Computed values

When Cs2RbKBr4 (P2/m) is calculated with r2SCAN+rVV10, the energy above hull (E_hull) is 30 meV per atom, the cohesive energy E_c is 3.15 eV per atom and the density is 3.50 g cm⁻³.

We ran r2SCAN meta-GGA on ZrCu2Ga2 (I4/mmm) and found that its volume per atom is 15 Å³ per atom.

When Y2ScPd9 (P4/mmm) is calculated with r2SCAN meta-GGA, the unscreened Drude plasma energy is 4.44 eV, the lowest unscreened intraband plasma energy over electric-field directions is 4.31 eV, the position of the lowest plasmon resonance is 9.11 eV, the solar-weighted absorptance of an optically thick sample is 49 %, the T_lum (film thickness 10 nm) is 16 % and the hyperbolic bandwidth is 0.00 eV.

When Ti2Mn3Ge (P63/mmc) is calculated with r2SCAN meta-GGA, the Ti 3d partial density of states at the Fermi level per eV per Ti atom is 0.69, the Mn 3d partial density of states at the Fermi level per eV per Mn atom is 0.49, the Ge 4s partial density of states at the Fermi level per eV per Ge atom is 0.019 and the Ge 4p partial density of states at the Fermi level per eV per Ge atom is 0.11.

When Ag2PbZrCl8 (P-1) is calculated with r2SCAN+rVV10, the principal component of the electric field gradient at the silver site is -7.55 ×10²¹ V/m², the asymmetry parameter of the electric field gradient at Ag is 0.43, the principal component of the electric field gradient at the lead site is -25.0 ×10²¹ V/m², the asymmetry parameter of the electric field gradient at Pb is 0.74, the principal component of the electric field gradient at the zirconium site is 5.38 ×10²¹ V/m² and the asymmetry parameter of the electric field gradient at Zr is 0.63.

We ran r2SCAN+rVV10 on RbIn2AcI6 (R3) and found that its 5f orbital population per Ac atom (occupied states) is 0.4, its actinium 5f band centre (filled states only, valence band top at zero) is -2.01 eV, its 5p orbital population per I atom (occupied states) is 5.3 and its iodine 5p band centre (filled states only, valence band top at zero) is -2.21 eV.

When VN3S2Cl2 (P-1) is calculated with r2SCAN+rVV10 shifted to the HSE06 gap, the refractive index for 589 nm light polarised at an angle of 45° to the a-axis is 1.93, the refractive index for 589 nm light polarised at an angle of 46° to the a-axis is 2.61 and the real part of the refractive index at 589 nm with the electric field 38° off the b axis is 2.91.

We ran r2SCAN meta-GGA on Sc3Pd2CuIn3 (P-62m) and found that its principal component of the electric field gradient at the scandium site is 1.76 ×10²¹ V/m², its asymmetry parameter of the electric field gradient at Sc is 0.17, its Sc NQCC (absolute value) is 9.38 MHz, its highest-frequency Sc NQR line is 2.00 MHz, its principal component of the electric field gradient at the palladium site is 13.2 ×10²¹ V/m² and its asymmetry parameter of the electric field gradient at Pd is 0.00.

When C33H20 (I-4) is calculated with r2SCAN+rVV10 shifted to the HSE06 gap, the direct optical absorption onset E_onset at 1 μm⁻¹ is 4.24 eV, the theoretical E_onset − E_g is 0.02 eV, the direct optical absorption onset E_onset at 10 μm⁻¹ is 4.27 eV, the absorption coefficient at 589 nm from direct transitions is 0.00 per μm and the theoretical maximum power conversion efficiency of a 0.5 μm thick solar cell from direct absorption is 0.0 %.

We ran r2SCAN meta-GGA on ScHfIrZn (F-43m) and found that its CIELAB lightness is 67, its a* is 10, its b* value is 0.00 and its chroma C* is 10.

We ran r2SCAN meta-GGA on Sr4Al3Sn (Pmm2) and found that its Drude plasma frequency is 2.32 eV, its Fermi velocity v_F (rms) is 3.44 ×10⁵ m/s, its ρλ is 33.8 ×10⁻¹⁶ Ω m², its ω_p,min is 1.23 eV, its largest intraband plasma frequency is 2.81 eV and its resistivity × MFP along the best axis is 25.1 ×10⁻¹⁶ Ω m².

When Ba2BeNpS5 (Cmc21) is calculated with r2SCAN+rVV10, the sulfur 3p band centre (filled states only, valence band top at zero) is -1.83 eV.